Calculated properties

GGA-PBEsol run on MnP(100) slab (Pnma, No. 62), slab thickness = 5.1 Å finished: magnetic moment per atom = 1.07 μB per atom